Computed values

Formula	Symmetry	System	Functional	Average strain perpendicular to the loading direction [%]
rhombohedral Al₂Ga₃InP₆	R3	+1% [11̄00] uniaxial strain	DFT-PBEsol	-0.241
trigonal MoNbTi₂N₄	P3m1	-0.5% [11̄00] uniaxial strain	DFT-PBE	0.132
hexagonal CuAl	P6̄m2	+2% [11̄00] uniaxial strain	DFT-PBEsol	-0.622
trigonal AlIn₂As₃	P3m1	-1.2% [112̄0] uniaxial strain	DFT-PBEsol	0.328
rhombohedral ordered CdGe₀.₅Si₀.₅O₃	R3	+1.6% [0001] uniaxial strain	DFT-r2SCAN	-0.316
hexagonal FeSe	P6₃/mmc	-0.75% [11̄00] uniaxial strain	DFT-PBEsol	0.237
rhombohedral Sc₂O₃	R3m	+1% [11̄00] uniaxial strain	DFT-PBEsol	-0.396
trigonal ordered Ga₀.₅Al₀.₅P	P3m1	-2% [112̄0] uniaxial strain	DFT-PBEsol	0.473